Q: What does r²SCAN+rVV10 on rev-vdW-DF2 geometries give for an ordered monolayer of the thiol C6H6S (R-SH → RS* + ½ H2, R = phenyl) on bare Re(0001) surface (4.36 molecules per nm², 2 per cell) (remark: not checked against measurements)?
A: The reaction energy per molecule (from the uncoated surface and the gas, negative if favourable) is -2.42 eV and the work function of the uncoated surface is 5.17 eV.